Rh4Zn2SnGe (P4/mmm); r2SCAN; formation energy -0.52 eV/atom
BeCu₂GeTe₄ (I-4, no. 82); r2SCAN+rVV10; formation energy -0.19 eV/atom
Pb₃Tl₅Cl₁₂ (P-62m, no. 189); r2SCAN+rVV10; formation energy -1.25 eV/atom
Pd₃Ge₂ (Cmcm, no. 63); r2SCAN; formation energy -0.44 eV/atom
U₃PbCs₄S₁₂ (Im-3m, no. 229); r2SCAN+rVV10; formation energy -1.40 eV/atom
Ga₃V₄Hf₂N₃ (C2/c, no. 15); r2SCAN; formation energy -1.04 eV/atom
TiLaCsS₄ (P2₁/m, no. 11); r2SCAN+rVV10; formation energy -1.94 eV/atom
La₈C₃N (P6₃mc, no. 186); r2SCAN; formation energy -0.35 eV/atom
ZnCuSr (P-6m2, no. 187); r2SCAN; formation energy -0.14 eV/atom
SnPtO₄ (I4₁md, no. 109); r2SCAN; formation energy -1.23 eV/atom
Au₃AgBa₄ (Pm, no. 6); r2SCAN; formation energy -0.66 eV/atom
NaK₅H₆ (C2/m, no. 12); r2SCAN; formation energy -0.27 eV/atom